[DFT (PBEsol)] GaInSc₄ in P6̄m2 (remark: doubtful: it includes the strain energy of another functional's geometry): energy of formation = -0.45 eV per atom
[r2SCAN meta-GGA] InGa2Al2Sb5 in R3m: energy of formation = -0.23 eV per atom